Calculated properties

We ran r²SCAN+rVV10 on the reaction PH3(g) → PH2* + H* (dissociative adsorption) at two top atoms that surface each other across a trough (bare Si and bare Si) on H/Si(110) surface, H-covered everywhere but the reaction site (1.25 nm² cell) and found that its length of the new P-Si bond in the product is 2.28 Å and its length of the new H-Si bond in the product is 1.49 Å. We ran r²SCAN+rVV10 on the reaction PH3(g) → PH2* + H* (dissociative adsorption; PH2 goes to the Si atom and H to the C atom) at an atom of a step's edge and a top atom bonded to it (bare Si and bare C) on otherwise H-covered 4H-SiC(000-1) with bilayer steps (2.62 nm² cell) and found that its length of the new P-Si bond in the product is 2.30 Å and its length of the new H-C bond in the product is 1.10 Å.